At the GGA-PBEsol level, MoTaC<sub>2</sub> (space group P4/mmm) shows an E<sub>f</sub> of -0.29 eV atom⁻¹.

At the revPBE level, PdTi<sub>2</sub>ZrSi<sub>4</sub> (space group Pm) (remark: doubtful: it includes the strain energy of another functional's geometry) shows an E<sub>f</sub> of -0.57 eV atom⁻¹.

At the MACE-MPA-0 (machine-learned potential) level, BeO (space group P42/mnm) shows an E<sub>f</sub> of -2.89 eV atom⁻¹. Measurements on BeO (P63mc) find a formation enthalpy of -610 kJ/mol (298 K).

According to GGA-PBE, SiIn (space group P6<sub>3</sub>mc) has an E<sub>f</sub> of 0.48 eV atom⁻¹.

According to r2SCAN+D3(BJ), copper monosulfide (space group P6<sub>3</sub>mc) has an E<sub>f</sub> of -0.29 eV atom⁻¹. Experiment gives CuS (hexagonal, P63/mmc) a formation enthalpy of -53 kJ/mol.

According to WC, ZnSO4 (space group F-43m) has an E<sub>f</sub> of -1.23 eV atom⁻¹. When ZnSO4 (Pnma) is measured, the formation enthalpy is -979.29 kJ/mol (298 K).

According to r²SCAN, Cs4BiNbCl12 (space group R-3m, no. 166) has an E<sub>f</sub> of -1.85 eV atom⁻¹.

According to LDA, TaSi4C5 (space group R3m) has an E<sub>f</sub> of -0.09 eV atom⁻¹.

At the GGA-PBE level, SnSi<sub>5</sub>C<sub>3</sub>Ge<sub>3</sub> (space group P3m1) (remark: doubtful: it includes the strain energy of another functional's geometry) shows an E<sub>f</sub> of 0.17 eV atom⁻¹.

According to r²SCAN, TlSe-type thallium indium diselenide has an E<sub>f</sub> of -0.67 eV atom⁻¹.

According to GGA-PBEsol, SrPbNb2O6 (space group P4/mmm) (remark: doubtful: it includes the strain energy of another functional's geometry) has an E<sub>f</sub> of -2.50 eV atom⁻¹.

At the r²SCAN level, Ni<sub>4</sub>HCl (space group P2/m) (remark: doubtful: it includes the strain energy of another functional's geometry) shows an E<sub>f</sub> of 0.18 eV atom⁻¹.

According to GGA-PBE, a sheet of WMoS2Se2 has an E<sub>f</sub> of -0.75 eV atom⁻¹.

At the SevenNet-0 (machine-learned potential) level, GaPt<sub>2</sub>La<sub>2</sub>As (space group Imm2) shows an E<sub>f</sub> of -1.19 eV atom⁻¹.

At the GGA-PBE level, Al<sub>5</sub>Ga<sub>2</sub>As<sub>7</sub> (space group C2) (C2 atomic arrangement with 43% mixed pairs) (remark: doubtful: it includes the strain energy of another functional's geometry) shows an E<sub>f</sub> of -0.46 eV atom⁻¹.

At the PBE+U level, Mn<sub>2</sub>Er<sub>2</sub>O<sub>7</sub> pyrochlore shows an E<sub>f</sub> of -2.92 eV atom⁻¹.

At the GGA-PBE level, Nd6Ni16Al7 (space group Fm-3m) shows an E<sub>f</sub> of -0.47 eV atom⁻¹.

According to PET-MAD-S 1.6 (machine-learned potential), BiNaSeTe (space group R3m) has an E<sub>f</sub> of -0.75 eV atom⁻¹.

At the GGA-PBE level, LaPTe<sub>3</sub> (space group P2<sub>1</sub>/m) shows an E<sub>f</sub> of -0.71 eV atom⁻¹.

According to PET-MAD-S 1.6+D3(BJ) (machine-learned potential), GaTe (space group P63mc) has an E<sub>f</sub> of -0.44 eV atom⁻¹. Measurements on GaTe (C2/m) find a formation enthalpy of -78.8 kJ/mol (298 K, calorimetry).

At the GGA-PBEsol level, Nb<sub>2</sub>TaCN<sub>2</sub> (space group C2) shows an E<sub>f</sub> of -1.02 eV atom⁻¹.

At the GGA-PBEsol level, MnHfSr<sub>2</sub>O<sub>6</sub> (space group P4/mmm) (remark: not the ground state; doubtful: it includes the strain energy of another functional's geometry) shows an E<sub>f</sub> of -3.00 eV atom⁻¹.

At the PW91 level, CrTi<sub>2</sub>N<sub>3</sub> (space group C2/c) (remark: doubtful: it includes the strain energy of another functional's geometry) shows an E<sub>f</sub> of -1.32 eV atom⁻¹.

At the PET-OMat-S+D3(BJ) (machine-learned potential) level, Sn<sub>3</sub>S<sub>5</sub>Se (space group P3m1) shows an E<sub>f</sub> of -0.51 eV atom⁻¹.